Computed values

PtOsSc2 [Fm-3m] | DFT-r2SCAN | net magnetization 0.00 Bohr magnetons per atom
Rh5Ca4Si3 [C2/m] | DFT-r2SCAN | net magnetization 0.00 Bohr magnetons per atom
NbMnCl6 [P2/m] | r2SCAN+U+rVV10 | density ρ 3.06 g/cm³ | energy relative to competing phases 46 meV/atom
MgCs2H4 [Pnma] | DFT-r2SCAN | net magnetization 0.00 Bohr magnetons per atom